When NO adsorbed on the clean Cu2O(111) surface (not dissociated, surface concentration 0.81E14 cm-2) is calculated with r2SCAN+rVV10 (remark: distant slab atoms move, so it may depend on the cell's size; the surface is metastable, as it has a lower form), the total Bader charge summed over the adsorbate atoms, net of nuclear charge is -0.24 e, the vacuum energy level shift on adsorption is -0.05 eV and the absolute value of the Hirshfeld magnetic moment on the adsorbate is 0.87 μ_B. When a Zn atom (bonded to 5 O; 3.72 Å from the defect) at an O vacancy holding two H (charge +2; as one H on metal and a hydroxyl; the missing O was bonded to 1 Ga and 3 Zn; nearest metals Ga at 1.7 Å, Zn at 2.3 Å, Zn at 2.8 Å, Zn at 3.0 Å and Zn at 3.4 Å) in amorphous Ga-Zn oxide (Ga:Zn = 1:2) is calculated with HSE06 on r2SCAN geometries (remark: such values missed their lab check; a learned potential made the glass), the ⁶⁷Zn quadrupole coupling C_Q (eQV_zz/h) is -13.5 MHz. We ran DFT-HSE06 on an N dangling bond (backed by two Si) near the interface of Si3N4 on Si(001) (3.5 Å into the amorphous Si3N4 from interface 2, total charge 0, reaction: N• + H2 → N-H + H) (remark: one path at one site in one model; not checked against measurements) and found that its reaction energy at infinite separation of reactants and products is -0.32 eV. When InAlP2 (P-4m2) with Mg on 12.5% of the Al sites (1.4×10²¹ cm⁻³) (ordered alloy, periodic array of neutral dopants, at the undoped r2SCAN lattice, no spin-orbit coupling) is calculated with TASK on r2SCAN geometries (remark: the same calculation in HSE06 missed its lab check), the optical mass m_opt with the acceptors replaced by host atoms and jellium at the same hole count is 0.684 m_e and the unscreened Drude plasma frequency of the pure host with equivalent jellium-compensated hole doping is 1.66 eV. We ran DFT-HSE06 on a Mg atom occupying an In lattice site neighboring a Mg atom occupying an In lattice site in bixbyite In2O3 (space group #206) (charge -1, spin 1/2, on the In site with 6 O at a mean 2.18 Å and the In site with 6 O at a mean 2.19 Å, about C1 symmetry, nucleus: O with 2 Mg at 2.10 to 2.26 Å and 1 In at 2.27 Å, with the most spin) (remark: this charge is never the stable one) and found that its isotropic ¹⁷O HFCC is -45.3 MHz, its ¹⁷O anisotropic hfi parameter (A∥ − a)/2 is -120 MHz, its ¹⁷O C_Q is -14.8 MHz, its asymmetry parameter η is 0.18, its spin density integrated over the atom's Voronoi cell is 0.819 electrons and its PAW-sphere s spin population of the atom is 0.012 electrons. When a Ga atom occupying a C lattice site in 4H-SiC (space group #186) (4H, C(h) site, neutral charge state, 1 unpaired electron, directionally averaged) is calculated with PBEsol (partly with r2SCAN force constants) + T-matrix and Boltzmann transport (remark: the same calculation in r2SCAN missed its lab check; leaves out scattering by the defect's spin or reorientation; rough, as its electronic state depends on the k-points; sensitive to a small gap between the defect's levels), the defect density threshold for 10% suppression of κ_ph at room temperature is 8.9e+17 cm⁻³ and the defect density threshold for 50% suppression of κ_ph at room temperature is 2.3e+19 cm⁻³. When Ir(Me-amd)(CO)2* → Ir(CH3NC(CH3)NCH2)(CO)2* + H* on Ir(111) with 23.6 B nm⁻² preadsorbed (1.61 nm² cell, Me-amd: N,N'-dimethylacetamidinate) is calculated with rev-vdW-DF2 (remark: the surface itself rearranges; the layer rearranges into a higher form than its reference, and a lower one may exist; the search may have missed a lower arrangement of the layer; the barrier may be too low, as DFT didn't follow the whole path), the d_TS(C-H), breaking bond is 1.77 Å, the magnitude of the TS imaginary frequency with the slab atoms held fixed is 135 cm⁻¹, the net charge on the adsorbate at the saddle point (Bader partitioning) is -1.16 e and the ΔE_ZPE‡ for the forward reaction is -0.11 eV. When an As atom occupying a N lattice site neighboring a B atom occupying a Ga lattice site in GaN (charge +1, Cs symmetry, local vibrational mode: the 3rd highest of 7, mostly of atoms other than the defect's B, in a phonon gap) is calculated with HSE06 at r2SCAN's lattice (remark: its lab check passed, but had no case like this), the harmonic vibrational wavenumber is 499 cm⁻¹. When a metal with a share of the trapped electrons at an O vacancy holding one H (charge -1; with two electrons trapped on metals) in amorphous In-Zn oxide (In:Zn = 1:2) is calculated with LAK on r2SCAN geometries (remark: such values missed their lab check, which had only other elements; a learned potential made the glass; most sites may ionize in a larger cell; some sites include a lasting rearrangement of the glass; most sites are probably less stable than at charge +1), the ¹¹⁵In C_Q magnitude (mean of 21 In sites) is 263 MHz, the lower end of the range of ¹¹⁵In C_Q magnitudes at 21 indium sites is 156 MHz, the ¹¹⁵In C_Q magnitude (max. of 21 In sites) is 418 MHz, the standard deviation (1σ) of the magnitude of the ¹¹⁵In quadrupolar coupling constant C_Q over 21 In sites is 64 MHz, the mean abs(C_Q) of ¹¹⁵In bonded to 3 O (6 sites) is 310 MHz and the mean abs(C_Q) of ¹¹⁵In bonded to 4 O (10 sites) is 237 MHz. When an In atom occupying a Sn lattice site in rutile SnO2 (charge +1, spin 1, about C2v symmetry, nucleus: In with 6 O at 2.06 to 2.31 Å, part of the defect, 2.3 Å from the atom with the most spin) is calculated with DFT-HSE06 (remark: the isotropic part lacks core polarization), the smallest-magnitude principal component of the indium-115 hyperfine interaction is -43.2 MHz, the principal ¹¹⁵In hyperfine coupling constant of intermediate magnitude is -43.8 MHz and the principal ¹¹⁵In hyperfine coupling constant of largest magnitude is -46.8 MHz. When a surface Mo atom (bonded to 10 Mo, and to O of the adsorbate; 0.2 Å above the adsorbate-free surface's top heavy atom; one of 2 alike) beside intact adsorbed Ti(OMe)4 on uncovered (110) face of molybdenum (coverage = 0.89/nm2) is calculated with PBEsol ΔSCF on r2SCAN+rVV10 geometries (remark: its lab check passed, but had no case like this), the binding energy of the Mo 3d5/2 photoemission line (zero at the Fermi level, calibrated using one measured line) is 227.94 eV and the XPS chemical shift of Mo 3d5/2 from the substrate component is 0.05 eV. When an O atom (bonded to 1 Ga and 2 Zn; 3.78 Å from the defect) at an O vacancy (charge 0; the missing O was bonded to 2 Ga and 1 Zn; nearest metals Zn at 1.5 Å, Ga at 1.6 Å, Ga at 2.5 Å, Zn at 3.0 Å and Ga at 3.3 Å) in amorphous oxide of Ga and Zn in the atomic ratio 1:1 is calculated with HSE06 on r2SCAN geometries (remark: such values missed their lab check; a learned potential made the glass), the nuclear quadrupole coupling constant C_Q of ¹⁷O is 5.05 MHz. When an In atom (with a share of the trapped electrons; neighbours O at 2.09, 2.14, 2.17 and 2.31 Å; nearest metal In at 2.83 Å; 2.7 Å from the defect) at interstitial H (charge -1; as a hydroxyl; nearest metals Zn at 2.4 Å, In at 2.6 Å, In at 2.7 Å, Zn at 2.8 Å and In at 2.9 Å) in amorphous oxide of In and Zn in the atomic ratio 2:1 is calculated with DFT-r2SCAN (remark: such values missed their lab check, which had only other elements; a learned potential made the glass; it may ionize in a larger cell; metals trap two of the electrons, and in HSE06 such forms are almost never as stable as charge +1; includes a lasting rearrangement of the glass), the C_Q(¹¹⁵In) is -118 MHz and the electric field gradient asymmetry parameter is 0.87. We ran r2SCAN-D4/SMD//B3LYP-D4 on SiGe cluster model GeH(SiH3)2-H undergoing Ge-H oxidation by aqueous ClO⁻ (microsolvated by 3 additional waters, 1 mol/L etchant, concerted oxidation) (remark: this method missed its lab check; B3LYP-D4 and ωB97M-V disagree, so the saddle may be misplaced; only the oxidant's O transfer was searched, and its Cl transfer may be much faster; ωB97M-V's barriers for Ge and SiGe are far above those from measured etch rates) and found that its Δ‡G at 25 °C (greatest increase from the reactants or any preceding local minimum) is 75.2 kJ mol⁻¹ and its per-bond log10 TST rate (rate in s⁻¹) for 1 M etchant at T = 25 °C is -0.4. When a C atom (in C12H14Y; bonded to H, 2 C and Y; one of 8 alike) of the adsorbed product of the step O-H* + Y(MeCp)3 → O-Y(MeCp)2* + MeCpH on α-cristobalite SiO2(101) with 4.9 Q³ silanols/nm² (coverage = 0.61/nm2) is calculated with HSE06 ΔSCF on r2SCAN+rVV10 geometries (remark: not checked against measurements; the product may have lower forms), the core-level C 1s binding-energy shift (relative to C bonded to H, 2 C and Y in gaseous Y(MeCp)3, C-C 1.41 Å, C-Y 2.72 Å) is -0.16 eV. We ran DFT-PBEsol on substitutional V on the Pd site at the 1/2⟨110⟩ edge dislocation in Pd (space group #225) (Burgers vector b = 1/2⟨110⟩, ξ = ⟨112⟩, glide on (111), linear defect density of 1 per 9.5 Å) (remark: the same calculation in r2SCAN missed its lab check in other metals) and found that its defect–dislocation binding energy, positive for attraction is 0.08 eV. We ran PBEsol ΔSCF on HSE06 geometries on an O atom (bonded to 4 Zr at 2.15 to 2.68 Å; 5.1 Å from the defect's centre; 5.1 Å into the amorphous ZrO2 from the other interface) at an O vacancy (charge 0; 5.6 Å into the amorphous ZrO2 from the interface) in a stack of a-ZrO2/a-Al2O3 stack (remark: atoms' shifts narrowly missed their lab check; one small model of the interface) and found that its O 1s binding energy shift relative to the average inside the defect-free amorphous ZrO2 is -0.17 eV, its initial-state contribution to the O 1s core-level shift relative to the mean line position inside defect-free amorphous ZrO2 is 0.05 eV and its screening contribution to the O 1s binding-energy shift with respect to the average inside the a-ZrO2 without the defect is -0.22 eV. When the band of the bend of OH bonded to two Hf (the 2nd highest in wavenumber of 4 such; 2 modes per cell) at the reacting site after the step (O)2HfCl2* + H2O → (O)2HfCl(OH)* + HCl (earlier: HfCl4 binds at O-H and loses Cl as HCl, then the grafted group loses Cl as HCl to another O-H) on OH-covered monoclinic HfO2(-111) (2.3 terminal OH nm⁻², 2.3 bridging OH nm⁻²) (slab model with a cell area of 1.3 nm²) is calculated with rev-vdW-DF2 (remark: not checked against measurements; the product may have lower forms), the IR band intensity per simulation cell (electric field along the surface normal) is 50 km/mol. When P_i diffusion in Ni (space group #225) (FM spin configuration) is calculated with PBEsol on rescaled RPBE geometries (remark: not checked against measurements), the activation barrier for 3D migration neglecting zero-point vibrational energy is 1.08 eV and the 3D diffusion barrier with RPBE zero-point correction is 1.05 eV. We ran DD-r2SCAN on antisite N on the B sublattice in cubic BN (spin magnetic moments of 1 and 0 μB in charge states +1 and 0, respectively) (remark: such values missed their lab check) and found that its full width at half maximum of the emission band at 0 K for electron capture at charge +1 is 0.73 eV and its emission FWHM at 0 K for hole capture in charge state 0 is 0.73 eV. When Sb 4-mer on clean Si(100) reconstructed p(2×2) with buckled dimers (prior to any reaction with the substrate) is calculated with DFT-PBEsol (remark: the same calculation in r2SCAN+rVV10 missed its lab check), the energy of the non-flat (heaped or upright) geometry referenced to the flat-lying geometry is 0.71 eV. We ran RPBE on Ag adatom at a close-packed V(110) step (remark: the same calculation in r2SCAN+rVV10 missed its lab check on metal adatoms; the program warned about an electronic state) and found that its adsorption energy at the base of the step, with respect to an isolated atom (negative means binding) is -2.643 eV. We ran DFT-r2SCAN on a Ta substitutional in Ge and found that its nearest-neighbour Ta–Ge distance, charge state 0 is 2.52 Å and its Ta displacement from the ideal lattice site, charge state 0 is 0.14 Å. We ran r2SCAN+rVV10 on the reaction O-H* + SiH3(NiPr2) → O-SiH3* + HNiPr2 (first ligand exchange) on amorphous Al2O3 surface with an OH density of 7.2 nm⁻² (1.11 nm² simulation cell) (remark: one patch of a glass that a learned potential made) and found that its d_Si-O (new bond, final state) is 1.66 Å.